DFT-PBEsol gives the (11-20) surface of Cd4Se3Te in R3m (8.7 Å film) an E_vac − E_CBM of 4.25 eV.